Mg2NiAg (110) surface (#123), 10.8 Å thick
functional: r2SCAN
surface energy σ: 1.14 J m-2

CsMgBr3 (P63/mmc), (10-10) surface, 19.6 Å film
functional: WC
remark: doubtful: it includes the strain energy of another functional's geometry
surface energy σ: 0.07 J m-2

Zr2NbIn (110) surface (#123), 5.0 Å thick
functional: r2SCAN
surface energy σ: 1.64 J m-2

Pt4CuGa (C2/m), (100) surface, 11.0 Å film
functional: PBEsol
surface energy σ: 1.98 J m-2

LaNiCuSi2 (P4/nmm), (100) surface, 4.1 Å film
functional: optPBE-vdW
remark: doubtful: it includes the strain energy of another functional's geometry
surface energy σ: 1.42 J m-2

ordered MgIn0.8Al0.2 (110) surface (#123), 8.9 Å thick
functional: PET-OMat-S (machine-learned potential)
surface energy σ: 0.52 J m-2

MgZnS2 (I-42d), (110) surface, 9.8 Å film
functional: r2SCAN+D4
surface energy σ: 0.71 J m-2

Ti3Pt3Ge2Si (100) surface (#44), 6.2 Å thick
functional: MACE-MPA-0 (machine-learned potential)
surface energy σ: 1.66 J m-2

BaLa2Zn3 (P4/mmm), (101) surface, 14.3 Å film
functional: PBEsol
surface energy σ: 0.92 J m-2

Ir5CuAl4 (110) surface (#123), 8.4 Å thick
functional: LDA
remark: doubtful: it includes the strain energy of another functional's geometry
surface energy σ: 2.77 J m-2

Ta4W3Mo4 (C2/m), (110) surface, 13.3 Å film
functional: r2SCAN+SOC
remark: doubtful: it includes the strain energy of another functional's geometry
surface energy σ: 3.22 J m-2

Ta2WC3 (001) surface (#139), 19.8 Å thick
functional: r2SCAN+rVV10+SOC
remark: doubtful: it includes the strain energy of another functional's geometry
surface energy σ: 1.67 J m-2

FeCo2Ni (110) surface (#99), 7.0 Å thick
functional: PBEsol
surface energy σ: 2.88 J m-2

SrRuSb2 (100) surface (#129), 10.9 Å thick
functional: r2SCAN+D3(BJ)-ATM
surface energy σ: 1.16 J m-2

bismuth selenide (0001) surface (#167), 6.5 Å thick
functional: r2SCAN
surface energy σ: 0.28 J m-2

La2Zn6Ge3 (P-62m), (10-10) surface, 13.2 Å film
functional: r2SCAN+SOC
remark: doubtful: it includes the strain energy of another functional's geometry
surface energy σ: 1.11 J m-2

Mn2Ni4Zn3 (C2/m), (110) surface, 9.9 Å film
functional: r2SCAN
remark: doubtful: it includes the strain energy of another functional's geometry
surface energy σ: 1.89 J m-2

scandium(III) telluride (010) surface (#11), 6.1 Å thick
functional: r2SCAN
surface energy σ: 0.65 J m-2

YFeB (100) surface (#129), 5.3 Å thick
functional: SevenNet-l3i5 (machine-learned potential)
surface energy σ: 1.67 J m-2

RhPd3As8 (0001) surface (#148), 3.5 Å thick
functional: LDA
remark: doubtful: it includes the strain energy of another functional's geometry
surface energy σ: 0.93 J m-2

RbLi2F3 (100) surface (#71), 5.8 Å thick
functional: mBEEF
remark: doubtful: it includes the strain energy of another functional's geometry
surface energy σ: 0.46 J m-2

Ti2TaAl9 (100) surface (#12), 20.5 Å thick
functional: optB88-vdW
remark: doubtful: it includes the strain energy of another functional's geometry
surface energy σ: 1.59 J m-2

Zn3STe2 (010) surface (#44), 12.4 Å thick
functional: r2SCAN+SOC
remark: doubtful: it includes the strain energy of another functional's geometry
surface energy σ: 0.30 J m-2

PdPtGe (I-4m2), (100) surface, 9.9 Å film
functional: PET-MAD-S 1.6 (machine-learned potential)
surface energy σ: 1.34 J m-2